Simulation summary

crystal, space group, system, functional, result
Sr2TiSnO6, I4/m, "+3% uniaxial strain along [001], other dimensions held", HSE06 hybrid DFT, computed lowest direct bandgap 4.132 eV
AlRhCo₂, "R3̄m, No. 166", -, DFT (PBE), magnetization M 0.6 μ_B/atom
Pd₂MgNiO₄, "C2/m, No. 12", -, r2SCAN meta-GGA, density of electronic states g(E) within roughly 0.2 eV on either side of the Fermi level 0.256 states/eV per atom; spin polarization near the Fermi level 58.11 %; maximum spin magnetic moment on a single atom 0.445 μ_B
InGaAl₂N₄, "I4̄, No. 82", under uniaxial strain of +2.4% in the [100] direction, DFT-LDA, c 8.900 Å; mass density 5.288 g/cm³; ⟨dNN⟩ 1.921 Å; smallest first-neighbour distance of indium 2.119 Å; longest In–neighbour distance in the first coordination sphere 2.119 Å; mean ε_trans -0.849 %
NbW₃Se₄Te₄, "Pm, No. 6", under +1.5% shear between [010] and [100], PBE+D3(BJ), computed electronic band gap 0.0 eV
LiC12, P6/mmm, -, DFT-LDA, mean atomic volume 8 Å³ per atom
wurtzite InN, P63mc, -, PET-OMat-S (machine-learned potential), lowest optical phonon frequency at Γ (imaginary shown as negative) 88.18 cm⁻¹
CdHgSTe, P4/mmm, -, r2SCAN+SOC, heat of formation -0.3 eV/atom